Relaxed structures from a DFT study of these cases:
- the etch step (*Si)2(*SiCl)GeCl + H(g) → (*Si)2GeHCl + *SiCl• (H• breaking the Ge-Si dimer bond, from the Ge side) on Si0.5Ge0.5(100)-(2×1), with one Cl on each dimer atom
- the etch step H(g) → H (on its neighbour Si), with the surface's Ge-Si parted (the first reaction of H• near the Ge-Si dimer bond of (*Si)2(*SiCl)GeCl) on Si0.5Ge0.5(100)-(2×1), with one Cl on each dimer atom

They can include metastable forms and reference structures, such as a clean host or a free molecule. Learned potentials proposed many of the starting structures, and made any amorphous part.

A slab (Cl8Ge28H17Si28, net moment 1 μB), relaxed in r2SCAN+rVV10 with the first 32 atoms held:
81
Lattice="11.0667 0 0 0 11.0667 0 0 0 25" pbc="T T F"
H 3.596 0.844 6.008
H 9.13 0.837 6.005
H 4.705 1.918 6.013
H 10.255 1.961 6.027
H 0.814 3.578 6.035
H 6.37 3.603 6.013
H 1.926 4.693 6.019
H 7.489 4.716 6.039
H 9.122 6.337 6.039
H 3.593 6.367 6
H 4.722 7.495 6.027
H 10.248 7.492 6.04
H 0.82 9.111 6.042
H 6.348 9.117 6.04
H 1.931 10.231 6.012
H 7.464 10.232 6.009
Ge 2.767 0 6.954
Ge 8.3 0 6.954
Si 0 2.767 6.954
Ge 5.533 2.767 6.954
Ge 2.767 5.533 6.954
Si 8.3 5.533 6.954
Si 0 8.3 6.954
Si 5.533 8.3 6.954
Si 1.383 1.383 8.337
Ge 6.917 1.383 8.337
Si 4.15 4.15 8.337
Ge 9.683 4.15 8.337
Si 1.383 6.917 8.337
Si 6.917 6.917 8.337
Ge 4.15 9.683 8.337
Ge 9.683 9.683 8.337
Si 2.729 2.801 9.67
Si 0.048 5.513 9.692
Ge 5.544 5.534 9.719
Ge 2.748 8.289 9.729
Si 8.255 8.304 9.688
Si 5.546 11.048 9.715
Ge 0 0.036 9.757
Ge 8.323 2.747 9.773
Ge 4.116 1.382 10.999
Ge 9.665 6.895 10.983
Si 1.365 4.126 11.113
Si 6.945 4.166 11.073
Si 1.397 9.695 11.071
Si 9.684 1.381 11.196
Ge 4.182 6.957 11.188
Ge 6.902 9.67 11.172
Ge 5.552 2.769 12.381
Si 8.305 5.541 12.383
Ge 11.049 8.303 12.377
Si 2.773 11.045 12.387
Si 0.011 2.736 12.512
Ge 2.755 5.517 12.537
Ge 8.321 11.066 12.645
Si 5.536 8.325 12.656
Si 1.396 1.294 13.78
Ge 9.646 4.168 13.84
Si 6.984 6.838 13.837
Ge 4.222 4.141 13.891
Ge 1.347 6.973 13.899
Si 9.782 9.62 13.896
Si 4.111 9.801 13.907
Ge 6.797 1.405 13.992
Ge 3.176 2.28 15.028
Ge 7.748 3.325 15.147
Si 6.037 5.106 15.118
Si 10.723 5.857 15.09
Ge 2.249 8.891 15.111
Si 0.477 10.615 15.079
Si 4.896 0.556 15.196
Ge 8.454 8.135 15.215
Cl 7.032 9.512 16.188
H 9.044 7.5 16.475
Cl 11.019 0.066 16.992
Cl 2.513 2.889 16.997
Cl 0.049 5.443 17.049
Cl 5.586 5.683 17.032
Cl 4.985 0.424 17.244
Cl 8.281 2.884 17.195
Cl 2.735 8.384 17.157
